compound  case  functional  remark  result
otherwise bare Ge(001)-(2×1)  reaction I* + H* → HI(g) (recombinative desorption) at the two atoms of one dimer (Ge-I and Sn-H), lateral cell area of 2.56 nm²  HSE06-D3(BJ)//r²SCAN+rVV10  r2SCAN+rVV10 missed its lab check on barriers  activation energy 1.41 eV; activation energy of the reverse reaction starting from the adsorbed products 0.04 eV; overall kinetic barrier for reaction and desorption (largest cumulative climb between any state and a later one) 1.98 eV
a-Al₂O₃ with a surface fluorine concentration of 7.2 at./nm²  etch step *AlF + *O + HF(g) + H2O(g) → *AlF-F + *O-H + H2O(g) (HF splitting its H-F bond over AlF and O, with H2O as the proton's relay), at a site with one Al, initially bonded to F at 1.78 Å and to O at 1.80, 1.88, 1.88 and 1.88 Å, 1.11 nm² cell  rev-vdW-DF2//r²SCAN+rVV10  not checked against measurements; a barrierless path may exist; a higher saddle may lie on the way; a lower path may exist; a surface atom is also pulled from its site; one patch of a glass that a learned potential made; one site of one small amorphous model; the saddle covers only a later part of the step; the surface is metastable, as it has a lower form  forward barrier from the starting geometry of the path 0.26 eV; TS energy relative to isolated reactants -2.24 eV; overall barrier height (greatest energy of any state above any preceding one, desorption steps included) 1.15 eV
hydroxylated (001) surface of anatase TiO₂, bearing 4.7 terminal OH groups per square nanometre  reaction O-Ti(NEtMe)3* + H2O → O-Ti(NEtMe)2(OH)* + HNEtMe (co-reactant's ligand exchange; following O-H* + Ti(NEtMe)4 → O-Ti(NEtMe)3* + HNEtMe; the grafted Ti is bonded to one O of the surface), lateral cell area of 1.28 nm²  r²SCAN+rVV10  this method missed its lab check on barriers; a barrierless path may exist; a higher saddle may lie on the way; the saddle covers only a later part of the step; the starting surface has a lower form  forward barrier from the beginning of the reaction path 0.01 eV; E_TS relative to separated reactants -0.92 eV; overall kinetic barrier for reaction and desorption (largest cumulative climb between any state and a later one) 0.58 eV
vitreous HfSiO₄  reaction Si-O + CH3OH → Si-OCH3 + H-O of one molecule with one Si-O bond, via the lowest-energy TS located among the bonds studied  rev-vdW-DF2 on r²SCAN+rVV10 geometries  barely checked against measurements; a learned potential made the glass; probably about 0.2 eV too low, to judge by coupled cluster on molecules; the search is unsure in glasses with a metal; the molecule may have easier ways to react; the attacked bond doesn't fully break; includes the molecule's move from another atom, where it may react more easily  barrier to reaction from the molecule's energetically most favourable state beside the bond 1.33 eV
Ge(110), with one H on each top Ge atom  etch step Cl2(g) → Cl (on a further Ge) + Cl (on the site's own Ge), with the surface's Ge-Ge and Ge-Ge parted, and Ge-H formed (the first reaction of Cl2 near the Ge-Ge chain bond of (*Ge)(*GeH)2GeH), 1.36 nm² cell  rev-vdW-DF2//r²SCAN+rVV10  r2SCAN+rVV10 missed its lab check on barriers; a lower path may exist; another bond may react more easily  E_a (from the adsorbed state) 0.60 eV; TS energy relative to isolated reactants 0.35 eV; E_a,rev 1.75 eV
vitreous ZnSnO₃  reaction Sn-O + NH3 → Sn-NH2 + H-O of one molecule with one Sn-O bond, single site picked for low TS energy, d(Sn–O) = 1.96 Å, attacked Sn coordination 5 O, leaving O coordination 1 Sn + 2 Zn, angles to the bond at that O = 110°, 112°  rev-vdW-DF2 on r²SCAN+rVV10 geometries  barely checked against measurements; a learned potential made the glass; other bonds change too; probably about 0.2 eV too low, to judge by coupled cluster on molecules; the search is unsure in glasses with a metal; the attacked bond doesn't fully break; a higher saddle may lie on the way  barrier to reaction from the molecule's energetically most favourable state beside the bond 0.55 eV
amorphous SiO₂ surface with 4.1 OH nm⁻²  etch step (*O)3Si(OH) + HF(g) + HF(g) → (*O)2SiF(OH) + *OH + HF(g) (HF breaking the Si-O back bond, with a second HF as the proton's relay), 1.45 nm² cell, Si site starting with 1.59, 1.61, 1.64 and 1.65 Å bonds to O  r²SCAN+rVV10  this method missed its lab check on barriers; a higher saddle may lie on the way; one patch of a glass that a learned potential made; one site of one small amorphous model; the saddle covers only part of the step; the surface is metastable, as it has a lower form  E_a from the adsorbed state 1.24 eV
clean Ge(001)-2×1  reaction S (adatom) + Ge (top layer) → S (top layer) + Ge (adatom) (an adatom's exchange into the top layer), 2.56 nm² cell  RPBE//r²SCAN+rVV10  not checked against measurements  activation energy 0.98 eV; activation energy of the reverse reaction starting from an intermediate 0.68 eV
MgF₂ surface with (110) orientation  ligand transfer F* + TiCl4 → Cl* + TiFCl3, which hands Cl to a top Mg atom (originally bonded to 5 F), A = 1.58 nm² per surface cell  RPBE//r²SCAN+rVV10  r2SCAN+rVV10 missed its lab check on barriers; no saddle was found; the ligand ends on another atom  E_a from the adsorbed state 0.11 eV
fluorinated wurtzite ZnO (101̄0) surface with an F coverage of 11.9 nm⁻²  ligand transfer F* + BI3 → I* + BFI2, which hands I to a top Zn atom (originally bonded to 4 F and 1 O), A = 1.34 nm² per surface cell  HSE06-D3(BJ)//r²SCAN+rVV10  r2SCAN+rVV10 missed its lab check on barriers; a higher saddle may lie on the way; the surface is metastable, as it has a lower form  E_a from the adsorbed state 0.20 eV; transition state energy with respect to the separated reactants -1.40 eV; E_a,rev (from the adsorbed products) 0.23 eV
hydroxylated bixbyite Y₂O₃(111) with 3.1 bridging OH nm⁻²  reaction OH* + MeOH → OMe* + H2O (surface group's replacement), lateral cell size 1.94 nm²  HSE06-D3(BJ)//r²SCAN+rVV10  not checked against measurements; the product isn't quite the equation's  activation energy E_a measured from the adsorbed state 0.42 eV; TS energy relative to isolated reactants -0.77 eV; E_a,rev (from adsorbed products) 0.36 eV; overall kinetic barrier (largest E_later − E_earlier over all pairs of states, counting desorption) 1.12 eV
β-Si₃N₄(0001) slab capped with 6.0 NH₂/nm² and 6.0 NH/nm²  etch step (*N)2(*NH)SiF + HF(g) → (*N)2SiF2···*NH2 (HF adding across the Si-N back bond (to *NH); biaxially strained by +4%), 1.62 nm² slab model  r²SCAN+rVV10  this method missed its lab check on barriers; a higher saddle may lie on the way  E_a (from the adsorbed state) 1.24 eV
pristine InP(110) surface  etch step CH3F(g) → CH3 (on 1 P) + F (on 1 In) (CH3F breaking its C-F bond), A = 1.47 nm² per surface cell  HSE06-D3(BJ)//r²SCAN+rVV10  not checked against measurements  E_a from the adsorbed state 0.83 eV; transition state energy with respect to the separated reactants 0.39 eV; reverse reaction barrier 1.95 eV
clean InN(0001̄) surface with indium adatoms in a (2×2) arrangement  reaction Al(CH3)3(g) → Al(CH3)2* + CH3* (dissociative adsorption; Al(CH3)2 goes to the N rest atom and CH3 to the In adatom) at an adatom and the nearest rest atom (bare In and bare N), lateral cell area of 1.30 nm²  rev-vdW-DF2//r²SCAN+rVV10  r2SCAN+rVV10 missed its lab check on barriers  E_a from the adsorbed state 0.02 eV; E_TS relative to separated reactants -2.42 eV; E_a,rev 0.80 eV
H-terminated (110) face of diamond  reaction SiH3(g) + H* → SiH4(g) (abstraction by a radical) at a surface C atom, lateral cell area of 1.07 nm²  r²SCAN+rVV10  this method missed its lab check on barriers  E_a from the adsorbed state 0.51 eV; E_TS relative to separated reactants 0.28 eV; activation energy of the reverse reaction starting from the adsorbed products 0.34 eV; overall kinetic barrier for reaction and desorption (largest cumulative climb between any state and a later one) 0.51 eV
adsorbate-free Au(111)  reaction H2O → OH* + H* (dissociative adsorption), lateral cell area of 1.16 nm²  rev-vdW-DF2//r²SCAN+rVV10  r2SCAN+rVV10 missed its lab check on barriers  E_a from the adsorbed state 1.79 eV; E_TS relative to separated reactants 1.57 eV; E_a,rev 0.14 eV; ΔE‡_overall, largest rise from any state to a subsequent one 1.79 eV
clean InSb (110)  reaction Zn(CH3)2(g) → ZnCH3* + CH3* (dissociative adsorption; ZnCH3 goes to the Sb atom and CH3 to the In atom) at two bonded surface atoms (bare In and bare Sb), lateral cell area of 1.80 nm²  HSE06-D3(BJ)//r²SCAN+rVV10  r2SCAN+rVV10 missed its lab check on barriers; a lower path may exist  E_a from the adsorbed state 0.58 eV; E_TS relative to separated reactants -0.28 eV; E_a,rev 0.80 eV; ΔE‡_overall, largest rise from any state to a subsequent one 0.58 eV
ZnF2(110)  ligand transfer F* + CCl4 → Cl* + CFCl3, which hands Cl to a top Zn atom (originally bonded to 5 F), 1.65 nm² cell  r²SCAN+rVV10  this method missed its lab check on barriers; the saddle may be that of another motion  E_a from the adsorbed state 1.01 eV; transition state energy with respect to the separated reactants 0.20 eV; E_a,rev (from the adsorbed products) 1.51 eV; overall barrier height with desorption, max(E_j − E_i) for state j after state i 1.01 eV
LaF₃ surface with (0001) orientation  ligand transfer F* + TiCl4 → Cl* + TiFCl3, which hands Cl to a top La atom (originally bonded to 9 F; already with 1 Cl in place of as many F), A = 1.33 nm² per surface cell  rev-vdW-DF2//r²SCAN+rVV10  r2SCAN+rVV10 missed its lab check on barriers; a lower path may exist; other bonds change too  E_a from the adsorbed state 0.49 eV; transition state energy with respect to the separated reactants -0.48 eV; E_a,rev (from the adsorbed products) 0.74 eV; overall barrier height with desorption, max(E_j − E_i) for state j after state i 0.94 eV
Ir(111) with a terrace O density of 8.8 per nm²  etch step *IrO2 + *O → IrO3(g) (the Ir is an adatom, and takes O from the terrace), A = 1.02 nm² per surface cell  RPBE//r²SCAN+rVV10  not checked against measurements; a higher saddle may lie on the way; its electronic state is in doubt  activation energy 0.69 eV; E_a,rev (from the adsorbed products) 1.06 eV
bare AlAs(110)  reaction Si2H6(g) → SiH3* + SiH3* (dissociative adsorption; SiH3 goes to the Al atom and SiH3 to the As atom) at two bonded surface atoms (bare Al and bare As), lateral cell size 1.36 nm²  RPBE//r²SCAN+rVV10  r2SCAN+rVV10 missed its lab check on barriers  activation energy E_a measured from the adsorbed state 1.18 eV; TS energy relative to isolated reactants 1.28 eV; E_a,rev 1.40 eV; effective activation barrier E_eff (maximum height of any state above any preceding state) 1.28 eV
Si(100)-(2×1), with one H on each dimer atom  reaction Si-H* + LaCp3 → Si-La(C5H5)2* + CpH (ligand exchange on a hydrogen-ended surface), 1.18 nm² cell  r²SCAN+rVV10  not checked against measurements  activation energy E_a measured from the adsorbed state 1.06 eV; TS energy relative to isolated reactants 0.31 eV; E_a,rev (from adsorbed products) 0.03 eV; overall kinetic barrier (largest E_later − E_earlier over all pairs of states, counting desorption) 1.79 eV
AlN(101̄0) surface with one NH₂ on every surface Al atom and one H on every surface N atom  etch step *Al + *NH2 + HCl(g) + H2O(g) → *Al-Cl + H2O(g) + NH3(g) (HCl turning NH2 into NH3, with H2O as the proton's relay), 0.93 nm² slab model  r²SCAN+rVV10  not checked against measurements; a higher saddle may lie on the way; the saddle covers only a later part of the step  forward barrier from the starting geometry of the path 1.35 eV; TS energy relative to isolated reactants -1.05 eV; overall barrier height (greatest energy of any state above any preceding one, desorption steps included) 1.48 eV
amorphous SiOCN with 11 at.% H (Si₄₀O₄₀N₁₈C₁₀H₁₄ model)  reaction Si-N + HBr → Si-Br + H-N of one molecule with one Si-N bond, via the lowest-energy TS located among the bonds studied  r²SCAN+rVV10  barely checked against measurements; the glass is a bond-switching model; probably about 0.2 eV too low, to judge by coupled cluster on molecules; the attacked bond doesn't fully break  barrier to reaction from the molecule's energetically most favourable state beside the bond 0.52 eV
amorphous Hf2Si2O5N2  reaction Hf-N + H2 → Hf-H + H-N of one molecule with one Hf-N bond, at one 2.22 Å bond picked as typical, with the attacked Hf bonded to 3 O and 4 N, and the leaving N to 4 Hf at angles of 94°, 112° and 113° to the bond  PBE0-D3(BJ) on r²SCAN+rVV10 geometries  barely checked against measurements; a learned potential made the glass; other bonds change too; probably about 0.2 eV too low, to judge by coupled cluster on molecules; the search is unsure in glasses with a metal; the attacked bond doesn't fully break  barrier to reaction from the molecule's energetically most favourable state beside the bond 1.76 eV
a-Si₂N₂O (1.7 NH₂ nm⁻², 3.4 OH nm⁻², 3.4 NH nm⁻²)  etch step (*NH)(*O)Si(OH)2 + H2O(g) → (*O)Si(OH)3 + *NH2 (H2O breaking the Si-N back bond; once the site has reacted with 1 H2O), surface Si with pre-reaction bonds to O of 1.62, 1.63 and 1.66 Å and to N of 1.71 Å, of which the 1.71 Å one breaks, lateral cell area 1.18 nm²  r²SCAN+rVV10  this method missed its lab check on barriers; its edge-sharing tetrahedra may be unusually reactive; one patch of a glass that a learned potential made; one site of one small amorphous model; the surface is metastable, as it has a lower form  E_a (from the adsorbed state) 2.10 eV; TS energy relative to isolated reactants 1.34 eV; E_a,rev 0.53 eV
vitreous Y₂Si₂O₇  reaction Si-O + NH3 → Si-NH2 + H-O of one molecule with one Si-O bond, 3-bond average, typical sites  r²SCAN on r²SCAN+rVV10 geometries  barely checked against measurements; a learned potential made the glass; probably about 0.2 eV too low, to judge by coupled cluster on molecules; the search is unsure in glasses with a metal; at some sites a higher saddle may lie on the way; at some sites it includes the molecule's move from another atom, where it may react more easily; at some sites the H passes by way of another atom  barrier to reaction from the molecule's energetically most favourable state beside the bond 1.07 eV
vitreous La₂Si₂O₇  reaction Si-O + NH3 → Si-NH2 + H-O of one molecule with one Si-O bond, single site picked for low TS energy, d(Si–O) = 1.62 Å, attacked Si coordination 4 O, leaving O coordination 1 Si + 2 La, angles to the bond at that O = 85°, 125°  PBE0-D3(BJ) on r²SCAN+rVV10 geometries  barely checked against measurements; a learned potential made the glass; other bonds change too; probably about 0.2 eV too low, to judge by coupled cluster on molecules; the search is unsure in glasses with a metal; the highest of 3 saddles; includes the molecule's move from another atom, where it may react more easily; a higher saddle may lie on the way  barrier to reaction from the molecule's energetically most favourable state beside the bond 1.60 eV
clean GaSb (110)  reaction Te(C2H5)2(g) → TeC2H5* + C2H5* (dissociative adsorption; TeC2H5 goes to the Sb atom and C2H5 to the Ga atom) at two bonded surface atoms (bare Ga and bare Sb), lateral cell area of 1.58 nm²  RPBE//r²SCAN+rVV10  r2SCAN+rVV10 missed its lab check on barriers  E_a from the adsorbed state 1.66 eV; E_TS relative to separated reactants 1.35 eV; E_a,rev 0.80 eV
vitreous HfAl₂O₅  reaction Hf-O + NH3 → Hf-NH2 + H-O of one molecule with one Hf-O bond, via the lowest-energy TS located among the bonds studied  r²SCAN+rVV10  barely checked against measurements; a learned potential made the glass; probably about 0.2 eV too low, to judge by coupled cluster on molecules; the search is unsure in glasses with a metal; the molecule may have easier ways to react; the attacked bond doesn't fully break; a higher saddle may lie on the way  barrier to reaction from the molecule's energetically most favourable state beside the bond 0.47 eV
otherwise H-covered cubic SiC(001)-2×1 (3C polytype)  reaction BH2* → BH* + H* (decomposition of an adsorbed fragment; the group's H moves to a surface Si atom that is bonded to its site) at the two atoms of one dimer (Si-BH2 and bare Si), lateral cell area of 1.52 nm²  HSE06-D3(BJ)//r²SCAN+rVV10  r2SCAN+rVV10 missed its lab check on barriers; other bonds change too; the surface rearranged as it relaxed  activation energy 1.03 eV; E_a,rev 1.12 eV
vitreous Ga₂O₃  reaction Ga-O + NH3 → Ga-NH2 + H-O of one molecule with one Ga-O bond, at one 1.79 Å bond selected for low transition-state and product energies, attacked Ga coordinated by 4 O, leaving O by 2 Ga, Ga–O–Ga angle 103°  r²SCAN+rVV10  barely checked against measurements; a learned potential made the glass; other bonds change too; probably about 0.2 eV too low, to judge by coupled cluster on molecules; the search is unsure in glasses with a metal; the attacked bond doesn't fully break  barrier to reaction from the molecule's energetically most favourable state beside the bond 0.85 eV